Computed values

When an In atom (neighbours O at 2.06, 2.07, 2.11 and 2.38 Å; H at 1.99 Å; nearest metal Zn at 3.21 Å; 1.99 Å from the defect) at interstitial H (charge -1; as H on metal; nearest metals In at 2.0 Å, In at 2.0 Å, Zn at 2.4 Å, Zn at 2.9 Å and In at 3.1 Å) in a-InGaZnO4 (low density, 5.53 g/cc) is calculated with HSE06 ΔSCF on r²SCAN geometries (remark: not checked against measurements; a learned potential made the glass; usually not the lowest form at this charge; without the cell's charged background, about 0.2 eV higher per unit of positive charge), the core-level In 3d binding-energy shift (relative to its element's mean in the defect-free film) is 0.00 eV.

We ran r²SCAN ΔSCF on an In atom (neighbours O at 2.10, 2.23, 2.24, 2.30 and 2.35 Å; H at 1.85 Å; nearest metal In at 3.12 Å; 1.85 Å from the defect) at an O vacancy holding one H (charge +1; as H on metal; the missing O was bonded to 3 In and 1 Zn; nearest metals In at 2.0 Å, In at 2.4 Å, In at 2.5 Å, Zn at 2.9 Å and In at 3.4 Å) in a-InGaZnO (In:Ga:Zn = 5:1:3) (remark: not checked against measurements; a learned potential made the glass; the structure isn't a minimum in HSE06; without the cell's charged background, about 0.2 eV higher per unit of positive charge) and found that its core-level In 3d binding-energy shift (relative to its element's mean in the defect-free film) is -0.05 eV.

We ran HSE06 ΔSCF on r²SCAN geometries on an In atom (with a share of the trapped electrons; neighbours O at 2.19, 2.21, 2.32, 2.36 and 2.38 Å; nearest metal In at 2.89 Å; 3.18 Å from the defect) at interstitial H (charge -1; as a hydroxyl; nearest metals In at 2.7 Å, In at 2.7 Å, In at 2.8 Å, In at 3.0 Å and In at 3.1 Å) in a-In2O3 (remark: not checked against measurements; a learned potential made the glass; it may ionize in a larger cell; metals trap two of the electrons, and in HSE06 such forms are almost never as stable as charge +1; without the cell's charged background, about 0.2 eV higher per unit of positive charge) and found that its core-level In 3d binding-energy shift (relative to its element's mean in the defect-free film) is -0.30 eV.